Simulation summary

monoclinic zirconia, Nb-vacancy pair (Nb$_{\mathrm{Zr}}$–V$_{\mathrm{O}}$), charge 0, spin 1/2, on the O site with 4 Zr at a mean 2.21 Å, about C1 symmetry, nucleus: Zr with 6 O at 2.03 to 2.31 Å, 3.35 Å from the atom with the most spin
functional: DD-PBE0 on HSE06 geometries
remark: hardly checked against measurements for such a metal; the isotropic part lacks core polarization
axial hyperfine parameter b of ⁹¹Zr (defined by A∥ = a + 2b): 1.55 MHz